Simulation summary

Calculations on Nd2Be2SiO7 (space group P-421m) with r2SCAN yield a specific heat capacity at constant volume c_V (T = 298 K) of 0.446 J/(g K).